| Compound | System | Theory | Remark | Result |
|---|---|---|---|---|
| AlMe2Cl adsorbed on 4H-SiC(000-1), with one H on each top C atom | not dissociated, surface concentration 1.02E14 cm-2 | r²SCAN+rVV10 | - | surface distortion energy 0.01 eV; deformation energy of the adsorbate 0.01 eV; interaction energy of adsorbate and substrate frozen in their adsorbed geometries -0.45 eV; nonlocal dispersion component of E_ads -0.31 eV |
| elementary step CH₃C(O)CHC(CH₂)O* → CH₃CCHC(CH₂)O* + O* at the Al/Co-terminated (110) surface of CoAl | - | optB88-vdW//rev-vdW-DF2 | not checked against measurements | reaction energy relative to isolated adsorbed species, without coadsorbate interactions -0.35 eV |